First-principles data

## CaPtBr5 (C2/c, No. 15)
r²SCAN+rVV10 results
ΔHf: -1.12 eV/atom